pair of neutral He and Nb atoms in vacuum, energetically lowest electronic state obtained; scalar-relativistic r2SCAN; energy of the highest occupied orbital at an internuclear distance of 0.3 Å -4.57 eV; energy of the highest occupied orbital at an internuclear distance of 0.35 Å -4.19 eV; energy of the highest occupied orbital at an internuclear distance of 0.4 Å -3.80 eV; energy of the highest occupied orbital at an internuclear distance of 0.45 Å -3.53 eV; energy of the highest occupied orbital at an internuclear distance of 0.5 Å -3.35 eV; energy of the highest occupied orbital at an internuclear distance of 0.6 Å -3.11 eV
amorphous InGaZnO₄ with a low mass density of 4.75 g cm⁻³, O atom (neighbours In at 2.07 Å (which has 5 O), In at 2.09 Å (4 O), In at 2.17 Å (5 O); 2.3 Å from the defect) at an O vacancy (charge +1; the missing O was bonded to 3 In; nearest metals In at 1.8 Å, In at 2.0 Å, In at 2.2 Å, Zn at 3.2 Å and Zn at 3.4 Å); HSE06 on r2SCAN geometries (remark: not checked against measurements; a learned potential made the glass; this form is never the stable one in HSE06); ¹⁷O isotropic hyperfine coupling constant -44.0 MHz; smallest-magnitude principal value of the ¹⁷O hyperfine tensor -28.1 MHz; ¹⁷O hyperfine principal value (intermediate in magnitude) -28.7 MHz; ¹⁷O hyperfine coupling Azz (largest-magnitude principal value) -75.2 MHz